SnZr2Se3Te3 (space group P3m1, #156) by HSE06 (remark: doubtful: it includes the strain energy of another functional's geometry) → enthalpy of formation -0.95 eV per atom